{"formula": "tetragonal KCo2Ge2", "sg": "I4/mmm, no. 139", "xc": "r²SCAN", "K_0 [GPa]": 17}
{"formula": "tetragonal K2NiO2", "sg": "I4/mmm, no. 139", "xc": "r2SCAN+U", "K_0 [GPa]": 34}
{"formula": "Cs3BiS3", "sg": "P213", "xc": "r2SCAN+rVV10", "K_0 [GPa]": 14}
{"formula": "SnV2I6", "sg": "R3m", "xc": "r2SCAN+rVV10", "K_0 [GPa]": 18}
{"formula": "oxammite ((NH4)2C2O4·H2O)", "xc": "r2SCAN+rVV10", "K_0 [GPa]": 31}
{"formula": "HfOI2", "sg": "Immm", "xc": "r²SCAN", "K_0 [GPa]": 29}
{"formula": "rhombohedral Ni2O3", "sg": "R-3c, no. 167", "xc": "r²SCAN", "K_0 [GPa]": 235}
{"formula": "triclinic In31MoSe40S8", "sg": "P1, no. 1", "xc": "r2SCAN+rVV10", "K_0 [GPa]": 45}
{"formula": "hexagonal MnTa3S6", "sg": "P6322, no. 182", "xc": "r²SCAN", "K_0 [GPa]": 80}
{"formula": "cubic Ir2ZnAl", "sg": "Fm-3m, no. 225", "xc": "r²SCAN", "K_0 [GPa]": 245}
{"formula": "rhombohedral NiGaGe", "sg": "R-3m, no. 166", "xc": "r²SCAN", "K_0 [GPa]": 119}
{"formula": "cubic UZr3C4", "sg": "I4132, no. 214", "xc": "r²SCAN", "K_0 [GPa]": 226}